Formula & Space group & Theory & Result \\
\hline
Na2V2(PO4)(SO4)F3 & F222 & r2SCAN+U & maximum local magnetic moment 1.49 μB; saturation magnetic polarisation J$_{s}$ 0.00 T; energy gain of the FM state over the most stable alternative spin configuration -1 meV per magnetic atom \\
triclinic SbSe$_{3}$ & P$\bar{1}$ & DFT (r2SCAN) & density ρ 4.87 g/cc; energy above the convex hull of competing phases 16 meV atom⁻¹; cohesive energy 2.70 eV/atom \\